Calculated properties

formula  space group  functional  remark  ΔHf [eV/atom]
tetragonal Al3Ru2Mg  P4/mmm, No. 123  rev-vdW-DF2  doubtful: it includes the strain energy of another functional's geometry  -0.46